We ran MACE-MPA-0 (machine-learned potential) on Pb3STeSe (No. 12) (+2.4% (100) biaxial strain) and found that its V/N is 31.7 Å³/atom.
We ran r²SCAN on Ni2AgCu5 (No. 12) (-2% (010) biaxial strain) and found that its V/N is 11.7 Å³/atom.
We ran r²SCAN on Al2AsBi (No. 122) and found that its V/N is 27.1 Å³/atom.
When Mg2CuScSe4 (No. 82) (at p = 6 GPa) is calculated with r²SCAN, the V/N is 23.1 Å³/atom.
When BaSrCuP2 (Cmc21) (+2% biaxial strain in the (001) plane) is calculated with PET-OMAD-S (machine-learned potential), the V/N is 26.2 Å³/atom.
When C6H2F4O2 (No. 14) (+2% (010) biaxial strain) is calculated with PET-MAD-S 1.6+D3(BJ) (machine-learned potential), the V/N is 10.7 Å³/atom.
We ran GGA-PBEsol on Au3TaS3Te (No. 160) and found that its V/N is 26.0 Å³/atom.
We ran GGA-PBEsol on BaSr2CaMg4Co4Ga8 (I4/mmm) and found that its V/N is 20.2 Å³/atom.
We ran GGA-PBEsol on ordered Sc0.25Ga0.25Al0.5N (No. 1) and found that its V/N is 11.6 Å³/atom.
When Cr7Te8 (C2/m) is calculated with GGA-PBEsol, the V/N is 22.0 Å³/atom.
We ran r²SCAN on ordered CsAl0.5Ga0.5C2O6 (No. 2) (-1% axial strain in the [100] direction) and found that its V/N is 13.4 Å³/atom.
We ran rev-vdW-DF2 on FeGe2F6 (No. 2) and found that its V/N is 15.8 Å³/atom.
When SrCaN4 (C2) (at 6 GPa) is calculated with r²SCAN, the V/N is 13.1 Å³/atom.
When ScAg5As (No. 123) is calculated with SevenNet-l3i5 (machine-learned potential), the V/N is 19.9 Å³/atom.
When LuSe5 (No. 63) (-1.5% (010) biaxial strain) is calculated with rev-vdW-DF2, the V/N is 26.0 Å³/atom.
When Mg2AgO6I (No. 146) (R3-ordered, unlike-pair fraction 62%) is calculated with SevenNet-0 (machine-learned potential), the V/N is 12.4 Å³/atom.